DFT results

According to RPBE//rev-vdW-DF2, SiHCH$_2$CHCH$_2$* → CH$_2$CHCH$_2$* + SiH* on the Ni/Si-terminated NiSi(010) surface (b < a < c) (remark: not checked against measurements) has a Δ$_r$E for separately adsorbed species of 0.02 eV.
According to RPBE//rev-vdW-DF2, the reaction N2H4* → 2 NH2* on Ir(211) precovered with 1.6 (MeCp) per nm² (1.82 nm² surface supercell) (remark: not checked against measurements) has a Δ$_r$E for separately adsorbed species of -2.53 eV.
According to rev-vdW-DF2, the NH$_2$* + O* → NH* + OH* reaction on the tetragonal polymorph of MoSi$_2$, (110) surface, Mo/Si-terminated (remark: not checked against measurements) has a Δ$_r$E for separately adsorbed species of 0.15 eV.
According to r2SCAN+rVV10//rev-vdW-DF2, the reaction AlH(CH3)2* → AlH(CH3)* + CH3* on Al-terminated γ-TiAl(110) precovered with 17.5 Al per nm² (1.37 nm² surface supercell) (remark: this method puts whole depositions too far uphill; an adsorbed state may be short-lived; the slab's lower magnetic state isn't used) has a Δ$_r$E for separately adsorbed species of 0.03 eV.
At the rev-vdW-DF2 level, the formation of Rh* and F* from RhF* on the Rh(111) surface with Zn preadsorbed at an areal density of 11.9 nm⁻² (1.01 nm² surface supercell) (remark: this method puts whole depositions too far uphill; the surface itself rearranges; the layer rearranges into a higher form than its reference, and a lower one may exist) shows a Δ$_r$E for separately adsorbed species of -0.14 eV.
At the r2SCAN+rVV10 level, the etch step (*NH)2(*O)SiF + HF(g) → (*NH)(*O)SiF2 + *NH2 (HF breaking the Si-N back bond, with a neighbouring group of the surface as the proton's relay) on amorphous Si2N2O with 1.7 NH2, 3.4 OH and 3.4 NH per nm² (at a site where one Si atom starts bonded to F at 1.59, O at 1.64, N at 1.69, N at 1.71 Å, 1.18 nm² cell) (remark: not checked against measurements; its edge-sharing tetrahedra may be unusually reactive; one patch of a glass that a learned potential made; one site of one small amorphous model; the surface is metastable, as it has a lower form) shows a reaction energy from the separated reactants to the product of -1.34 eV.
According to RPBE//rev-vdW-DF2, NH$_3$* → NH$_2$* + H* on the Al-terminated Ni$_2$Al$_3$(10$\bar{1}$1) surface (remark: not checked against measurements) has a Δ$_r$E for separately adsorbed species of -0.89 eV.
At the r2SCAN+rVV10//rev-vdW-DF2 level, the reaction CHC(CH)N* → CHCCH* + N* on Co/Si-terminated CoSi2(110) (remark: not checked against measurements) shows a Δ$_r$E for separately adsorbed species of 1.45 eV.
At the RPBE//rev-vdW-DF2 level, Mo(NH$_3$)P* → MoP* + NH$_3$* on the Mo/N-terminated β-Mo$_2$N(001) surface (remark: this method puts whole depositions too far uphill; the program warned about an electronic state) shows a Δ$_r$E for separately adsorbed species of 0.34 eV.
At the r2SCAN+rVV10//rev-vdW-DF2 level, PFO(a) → PF(a) + O(a) on the Co(0001) facet (remark: not checked against measurements) shows a Δ$_r$E for separately adsorbed species of -0.05 eV.
At the optB88-vdW//rev-vdW-DF2 level, the reaction CHCC* → CH* + C2* on Al-terminated D0₂₃-ZrAl$_3$(110) (remark: not checked against measurements) shows a Δ$_r$E for separately adsorbed species of 0.46 eV.
According to optB88-vdW//rev-vdW-DF2, the dissociation of adsorbed NH$_3$ into adsorbed NH$_2$ and H on C$_2$H$_5$-precovered Ru(0001) (5.9 C$_2$H$_5$ per nm²) (1.02 nm² surface supercell) (remark: not checked against measurements) has a Δ$_r$E for separately adsorbed species of -0.17 eV.
At the rev-vdW-DF2//r2SCAN+rVV10 level, the etch step *ZnCl + HCl(g) → *ZnCl-Cl + H (on 1 O), where Cl is shared with Zn (HCl splitting its H-Cl bond; once the site has reacted with 1 HCl) on bare wz-ZnO(10$\bar{1}$0) slab (1.34 nm² supercell) (remark: not checked against measurements) shows a reaction energy from separated reactants to product of -1.81 eV.
According to optB88-vdW//rev-vdW-DF2, the surface reaction HfF* + H* → Hf* + HF* at the Si-terminated HfSi(210) facet (axis convention b < c < a) (remark: this method puts whole depositions too far uphill) has a Δ$_r$E for separately adsorbed species of 2.37 eV.
According to ωB97M-V//r2SCAN+rVV10, the reaction O-Ti(OiPr)3* → O-Ti(OH)(OiPr)2* + MeCH=CH2 (alkene elimination; following O-H* + Ti(OiPr)4 → O-Ti(OiPr)3* + iPrOH; the grafted Ti is bonded to one O and one OH of the surface) on hydroxylated anatase TiO2(001), with 4.7 terminal OH per nm² (1.28 nm² cell) (remark: not checked against measurements) has an energy of reaction to the separated products of 1.14 eV, a reaction energy to infinitely separated products (best site among those sampled) of 0.80 eV, a reaction energy, final state = products on the surface before desorption of 0.54 eV and an E$_{des}$ of the gaseous product of 0.60 eV.
According to HSE06-D3(BJ)//r2SCAN+rVV10, the ligand transfer F* + Hacac → acac* + HF, which hands acac to a top Sn atom (originally bonded to 5 O and 1 F) on fluorinated rutile SnO2(110), with 9.3 F per nm² (1.29 nm² cell) (remark: not checked against measurements; sensitive to the slab's thickness) has an energy of the separated products relative to the separated reactants, in the most stable surface configuration found of 0.05 eV.
At the RPBE//rev-vdW-DF2 level, the reaction AlH2(acac)* → AlH(acac)* + H* on Al-terminated NiAl(100) (acac: acetylacetonate) (remark: this method puts whole depositions too far uphill; a bond is so stretched that an adsorbate may be little more than its pieces) shows a Δ$_r$E for separately adsorbed species of -0.01 eV.
At the HSE06-D3(BJ)//r2SCAN+rVV10 level, the reaction SiH3* → SiH2* + H* (further dissociation; following SiH3(NiPr2) → SiH3* + NiPr2*; the grafted Si is bonded to one N of the surface) on bare β-Si3N4(0001) (1.50 nm² surface cell) (remark: not checked against measurements) shows a ΔE$_{rxn}$ (product minus reactant energy) of 0.30 eV and a reaction energy (to the product, at the best site found) of -1.07 eV.
At the PBE0-D3(BJ) on r2SCAN+rVV10 geometries level, the reaction In-O + CH3OH → In-OCH3 + H-O of one molecule with one In-O bond in In$_2$O$_3$ in non-crystalline form (one In–O bond (2.24 Å, chosen for a low saddle-point energy), In under attack 5-fold coordinated by O, leaving O 4-fold by In at 97°, 101° and 135° to the bond) (remark: the same calculation in r2SCAN+rVV10 missed its lab check on reaction energies; a learned potential made the glass; other bonds change too; the search is unsure in glasses with a metal; the molecule falls apart with no barrier) shows a ΔE$_{rxn}$ (vs. free molecule + empty glass, negative = favourable) of 1.51 eV.
According to ωB97M-V//r2SCAN+rVV10, the ligand transfer F* + AlCl(CH3)2 → Cl* + AlF(CH3)2, which hands Cl to a top Ga atom (originally bonded to 5 F; already with 1 Cl in place of as many F) on fivefold site on the (01$\bar{1}$2) surface of GaF$_3$ (surface unit cell of 2.01 nm²) (remark: not checked against measurements; other bonds change too; the ligand ends on another atom) has an energy of the separated products relative to the separated reactants of -0.66 eV.
According to HSE06-D3(BJ)//r2SCAN+rVV10, the ligand transfer F* + Al(CH3)3 → CH3* + AlF(CH3)2, which hands CH3 to a top Hf atom (originally bonded to 6 F; already with 2 CH3 in place of as many F) on HfF$_4$ surface with (100) orientation (surface unit cell of 1.52 nm²) (remark: not checked against measurements; the ligand ends on another atom; the product has a lower form) has an energy of the separated products relative to the separated reactants of 1.33 eV.
According to rev-vdW-DF2//r2SCAN+rVV10, the reaction As (adatom) + P (top layer) → As (top layer) + P (adatom) (an adatom's exchange into the top layer) on clean GaP(110) surface (surface cell area 1.25 nm²) (remark: not checked against measurements) has a net energy change on reaction, ΔE of 0.30 eV.
According to ωB97M-V//r2SCAN+rVV10, the ligand transfer F* + Zn(C2H5)2 → C2H5* + ZnF(C2H5), which hands C2H5 to a top Zr atom (originally bonded to 6 F) on β-ZrF4(-111) (1.80 nm² cell) (remark: not checked against measurements; the product has a lower form) has an energy of the separated products relative to the separated reactants of 1.93 eV and a desorption energy (E$_{des}$) of the gas-phase product of 2.24 eV.
According to r2SCAN+rVV10//rev-vdW-DF2, the breakup of Al(acac)* into adsorbed Al and adsorbed acac on Al/Ru-terminated RuAl(110) (acac: acetylacetonate) (remark: this method puts whole depositions too far uphill; the slab's lower magnetic state isn't used) has a Δ$_r$E for separately adsorbed species of 0.45 eV.
At the RPBE//rev-vdW-DF2 level, SiCl$_3$N(CH$_3$)$_2$* → SiCl$_2$N(CH$_3$)$_2$* + Cl* on the Si-terminated Mo$_5$Si$_3$(110) surface (remark: not checked against measurements) shows a Δ$_r$E for separately adsorbed species of -0.76 eV.
At the r2SCAN+rVV10 level, the reaction SiH4(g) + H* → SiH3* + H2(g) (exchange with a surface group; the molecule's H atom bonds to the surface group's H atom, and the rest of the molecule stays on the surface) at a surface P atom on H-covered InP(001)-2×2 (one H on each dimer, 1.39 nm² cell) (remark: not checked against measurements) shows a reaction energy with both reactants and products at infinite separation of -0.13 eV, an energy of reaction from isolated reactants to isolated products, at the best site identified of -0.33 eV and an E(adsorbed products) − E(separated reactants), before desorption of -0.16 eV.
At the HSE06-D3(BJ)//r2SCAN+rVV10 level, the etch step (*Ge)(*GeH)2GeH + Cl2(g) → (*Ge)(*GeH)GeHCl + *GeHCl (Cl2 breaking the Ge-Ge chain bond) on H-terminated Ge(110) (one H per surface Ge atom) (1.36 nm² supercell) (remark: not checked against measurements) shows a reaction energy from separated reactants to product of -1.83 eV.
According to HSE06-D3(BJ)//r2SCAN+rVV10, the etch step (*As)(*Br)GaBr2 → the surface without it + GaBr3(g) (GaBr3 leaving; once the site has reacted with 3 Br2) on pristine GaAs(110) (1.35 nm² supercell) (remark: not checked against measurements) has a reaction energy for infinitely separated products of 1.36 eV.
At the RPBE//rev-vdW-DF2 level, Mo(C$_6$H$_6$)$_2$* → Mo(C$_6$H$_6$)* + C$_6$H$_6$* on Mo(110) precovered with 11.4 O atoms/nm² (1.75 nm² surface supercell) (remark: this method puts whole depositions too far uphill; includes a transfer of charge that depends on the cell, and is probably overstated; the layer rearranges into a higher form than its reference, and a lower one may exist; the layer has a lower arrangement that the search missed) shows a Δ$_r$E for separately adsorbed species of 1.19 eV.
According to optB88-vdW//rev-vdW-DF2, splitting of SiH$_2$CH$_3$* into co-products CH$_3$* and SiH$_2$* on the (111) face of platinum (remark: not checked against measurements) has a Δ$_r$E for separately adsorbed species of -0.46 eV.
According to r2SCAN+rVV10, the etch step SF4(g) → F (on 1 Ga) + SF3 (on 1 Sb) (SF4 breaking its S-F bond) on pristine GaSb(110) (1.58 nm² supercell) (remark: not checked against measurements) has a reaction energy from separated reactants to product of -0.78 eV.
According to rev-vdW-DF2, the reaction cyclo[CH(SiCl3)CHCHCHCH]* → cyclo[CH(SiCl2)CHCHCHCH]* + Cl* on Si-terminated ZrSi2(021) (axes c < a < b) (remark: not checked against measurements) has a Δ$_r$E for separately adsorbed species of -0.77 eV.